Simulation summary

1. Hg1 O6 Pu1 Sc1 in P-31c: r2SCAN meta-GGA principal component of the electric field gradient at the mercury site 2.23 ×10²¹ V/m², asymmetry parameter η of the Hg EFG tensor 0.00, abs(CQ) for Hg 20.9 MHz, highest Hg NQR frequency 10.5 MHz